Simulation summary

Formula, Symmetry, Case, Theory, Remark, Result
wolfram, Im3̄m, "ordered substitutional alloy with Al occupying 1/16 of the W sites, charge-neutral W₁₅Al cell with Pm-3m symmetry", PBEsol, -, mean lattice constant a (of the host's cell) 3.147 Å
SiH₃SiHSiH₃–H bond-breaking step Si₃H₈* → SiH₃SiHSiH₃* + H* on Si-terminated t-MoSi₂(112) with 1.8 C₆H₆ nm⁻² preadsorbed, -, slab cell with a surface area of 1.65 nm², rev-vdW-DF2, not checked against measurements; an adsorbed state may be short-lived, reaction energy (each species adsorbed separately) -0.79 eV
interstitial oxygen near the interfaces of SiO₂ with the two polar faces of 4H-SiC (model 3), -, "0.1 Å into the 4H-SiC from interface 1, the Si face, (0001), of 4H-SiC against SiO2, bonded to 1 C + 1 Si at charge 0, Fermi level at the VBM of 4H-SiC, against O2 molecules", r2SCAN, one site in one model; not checked against measurements, formation energy (charge 0) -0.95 eV
wurtzite Al₀.₇₅Sc₀.₂₅N co-doped with Hf on 2.08% of cation sites and C on 2.08% of anion sites, -, "zero external stress, single Al₃₅Sc₁₂HfCN₄₇ SQS cell, concerted ferroelectric switching via layered hexagonal geometry", r²SCAN+rVV10, -, volume per cation site (at the transition state) 21.62 Å³; c/a ratio (at the transition state) 1.292; computed band gap (at the transition state) 2.11 eV
Cl adlayer on θ-CuAl₂(101) (Al/Cu termination), -, slab cell with a surface area of 1.41 nm², rev-vdW-DF2, "not checked against measurements; the surface itself rearranges; at best metastable in rev-vdW-DF2; may be far too high, as forms that rebuild the surface were set aside", "mean formation energy per adsorbate (11.4 per nm², against Cl2(g)) -1.92 eV"
Si–O bond cleavage in Si(OSiH₃)F₂-OSiH₃ (a cluster model of SiO₂) by F⁻ in aqueous solution, -, "no additional explicit waters, 1 M etchant, associative pathway", PBE0-D3(BJ)/SMD//B3LYP-D4, "this method missed its lab check; with so few waters the separated reactants lie too high, so the etchant seems too reactive", "Gibbs energy of the reactant complex relative to the separated reactants (25 °C) 16.0 kJ/mol; Gibbs energy of the first transition state relative to the separated reactants (Si-F forms, 25 °C) 27.9 kJ/mol; Gibbs energy of the intermediate relative to the separated reactants (adduct, 25 °C) -84.7 kJ/mol; Gibbs energy of the product complex relative to the separated reactants (25 °C) 32.0 kJ/mol"
non-crystalline InGaZnO₄, -, O atom (of those within 4 Å) whose 1s level changes most at an O vacancy (charge +2), r²SCAN with a full core hole, such values missed their lab check; a learned potential made the glass; some sites include a lasting rearrangement of the glass, "centroid of the O K-edge absorption (over 528 to 548 eV, with 1 eV broadening, calibrated to ZnO's measured peak, mean over the 7 sites where it's bonded to 1 In and 2 Ga) 538.59 eV; centroid of the O K-edge absorption (over 528 to 548 eV, with 1 eV broadening, calibrated to ZnO's measured peak, mean over the 8 sites where it's bonded to 1 In, 1 Ga and 1 Zn) 538.57 eV; centroid of the O K-edge absorption (over 528 to 548 eV, with 1 eV broadening, calibrated to ZnO's measured peak, mean over the 11 sites where it's bonded to 1 In, 1 Ga and 2 Zn) 538.40 eV; shift of the onset of the O K-edge absorption (relative to the same atom without the defect, mean over 71 sites) -0.05 eV; shift of the onset of the O K-edge absorption (relative to the same atom without the defect, lowest of 71 sites) -0.93 eV"
A-type lanthanum sesquioxide, -, "complex of yttrium incorporated on the lanthanum sublattice and silicon incorporated on the lanthanum sublattice, charge +1, atom: O with 1 Si at 1.68 Å, 1 Y at 2.28 Å and 2 La at 2.46 to 2.47 Å, 1.7 Å from the defect", PBEsol ΔSCF on r²SCAN geometries, such values missed their lab check, core-level O 1s binding-energy shift (relative to the same site in the perfect crystal) 1.35 eV; core-level O 1s binding-energy shift (relative to the mean over O's sites in the perfect crystal) 1.48 eV
carborundum, P6₃mc, "magnesium on the silicon sublattice at the Si core of a basal 90° Shockley partial, 4H polytype, Burgers vector 1/3⟨1-100⟩, line along ⟨11-20⟩, glide plane (0001), core structure: glide set, with the single-period reconstruction, one defect per 12.3 Å of line", r2SCAN, not checked against measurements, "transition level above the bulk valence band (+1/0, at the core) 0.62 eV; transition level above the bulk valence band (0/-1, at the core) 1.52 eV; transition level above the bulk valence band (-1/-2, at the core) 1.66 eV; transition level above the bulk valence band (+1/0, in the bulk) 0.06 eV; transition level above the bulk valence band (0/-1, in the bulk) 0.43 eV; transition level above the bulk valence band (-1/-2, in the bulk) 0.89 eV"
Ta–O bond cleavage in TaO(OH)₂-OTaO(OH)₂ (a cluster model of Ta₂O₅) by H₃PO₄ in aqueous solution, -, "with 4 extra explicit water molecules and 1 M etchant, route where the new group first attaches to the metal", ωB97M-V/SMD//B3LYP-D4, "this method missed its lab check; the change with temperature is unreliable; the metal has fewer neighbors than in many solids, so may react far more easily than its film; the metal may hold too few waters; ωB97M-V's barriers on metals are below measured ones; forms with a further bridge, which can be much lower, were left out", "Gibbs energy barrier at 80 °C (largest rise from the reactants or any minimum reached first) 64.2 kJ/mol; log10 of the Eyring rate per bond in s⁻¹ (80 °C, 1 mol/L of etchant) 3.4; Gibbs energy barrier at 160 °C (largest rise from the reactants or any minimum reached first) 66.0 kJ/mol; log10 of the Eyring rate per bond in s⁻¹ (160 °C, 1 mol/L of etchant) 5.0"
T-phase (P42/nmc) Hf₀.₅Zr₀.₅O₂ (101) film with 6 layers of metal ions and vacuum on both sides, -, "indexed on a 3.6 × 3.6 × 5.2 Å cell, Hf and Zr in alternate planes, with 2 H2O taken up on each face, doped with 2 Y for Hf and 1 O vacancy per 45 Å² cell, dopants in the second cation layer at the face with the higher vacuum level before doping", r²SCAN+rVV10, not checked against measurements, mean effective coordination number of Y 7.5; mean bond length of Y 2.336 Å; mean Bader charge of Y 2.26 e; shortest distance from Y to Y 3.56 Å; shortest distance from Y to O vacancy 4.01 Å; mean change in the bond vectors far from the dopants 0.06 Å
the gas-phase dissociation Ti(OMe)4(NHMe2) → Ti(OMe)3(NHMe2) + OCH3, -, -, ωB97M-V//ωB97X-D3(BJ), not checked against measurements, bond dissociation energy at 0 K 3.69 eV
F/Si₀.₅Ge₀.₅(100)-(2×1) at a coverage of one F on each dimer atom, -, "etch step (*Ge)(*Si)GeF2 + HF(g) → (*Ge)GeF3 + *SiH (HF breaking the Ge-Si back bond; once the site has reacted with 1 F2), Ge site (starting bonds F 1.72, F 1.78, Si 2.40, Ge 2.43 Å) whose 2.40 Å bond is broken, cell area 1.22 nm²", transition-state theory on r²SCAN+rVV10, this method missed its lab check on barriers; one random arrangement of the alloy, "log10 of the rate of crossing the barrier in s⁻¹ (from the gas at 1 Torr, per free site, 25 °C) -18.9; log10 of the rate of crossing the barrier in s⁻¹ (from the gas at 1 Torr, per free site, 250 °C) -9.6; log10 of the rate of crossing the barrier in s⁻¹ (from the gas at 1 Torr, per free site, 600 °C) -4.6; log10 of the rate constant of crossing the barrier in s⁻¹ (from the adsorbed state, 25 °C) -17.6; log10 of the rate constant of crossing the barrier in s⁻¹ (from the adsorbed state, 250 °C) -4.6; log10 of the rate constant of crossing the barrier in s⁻¹ (from the adsorbed state, 600 °C) 2.4"
α-aluminum(III) oxide, -, "interstitial nickel, charge +2, spin 1, about S6 symmetry, nucleus: Ni with 6 O at 1.97 Å and 2 Al at 2.24 Å, part of the defect and with the most spin", HSE06, -, net spin on the atom (in its Voronoi cell) 1.625 electrons; net p spin on the atom (in its PAW sphere) -0.003 electrons; net d spin on the atom (in its PAW sphere) 1.619 electrons
amorphous In-Ga-Zn oxide (In:Ga:Zn = 5:1:3), -, "O atom (of a hydroxyl; neighbours In at 2.18 Å (which has 5 O), In at 2.20 Å (6 O), Zn at 2.38 Å (5 O); H at 0.998 Å; 1.0 Å from the defect) at interstitial H (charge +1; as a hydroxyl; nearest metals Zn at 2.4 Å, Ga at 2.4 Å, In at 2.4 Å, In at 2.5 Å and Zn at 2.6 Å)", LAK ΔSCF on r²SCAN geometries, "a learned potential made the glass; without the cell's charged background, about 0.2 eV higher per unit of positive charge", core-level O 1s binding-energy shift (relative to its element's mean in the defect-free film) 1.11 eV
hafnium diboride, P6/mmm, interstitial carbon diffusion, RPBE on rescaled r²SCAN geometries, not checked against measurements, migration barrier for diffusion in three dimensions (without zero-point energy) 2.12 eV; migration barrier for diffusion in three dimensions (with zero-point energy from r2SCAN) 2.07 eV